Calculated properties

According to r2SCAN, F diffusion along the coincidence interface of Cu(111) with N-terminated TiN(111) (matched at 4:3 surface cells, rotated by 30°, TiN strained by -2.4% and -2.4%) (remark: this method missed its lab check; an idealized interface; some host atoms leave their sites in the lowest form) has an energy difference between interstitial F and the most stable state of F there of 1.31 eV.